Simulation summary

KLaSe2 (#123) (no spin) was studied in r²SCAN, where its G equals 17 GPa and its tensile modulus equals 45 GPa.

Cu2ZnGa2S5 (C222) was studied in r²SCAN, where its atomic volume equals 18.8 Å^3/atom.

Zr6RuSn2 (P-6) was studied in r²SCAN, where its atomic volume equals 22.1 Å^3/atom.

Y3Co8Sn4 (P63mc) was studied in r²SCAN, where its crystal density equals 7.86 g/cm3, its energy relative to the most stable decomposition products equals 83 meV atom⁻¹, its atomisation energy per atom equals 4.49 eV atom⁻¹ and its total DOS at the Fermi energy equals 0.56 per eV per atom.